Computed values

Calculations on one impact of a neutral 5 eV H atom on reconstructed bare β-Si$_{3}$N$_{4}$(0001) (incident along the normal, on a line that passes 1.78 Å from N 0.8 Å below the top and 0.46 Å from Si 1.9 Å below the top, slab at 0 K) with r2SCAN molecular dynamics (remark: not checked against measurements; the error in the total energy is over a tenth of the energy lost; one trajectory, not a mean) yield a kinetic energy of the reflected H of 4.50 eV and a share of its energy that the reflected H keeps of 90.0 %.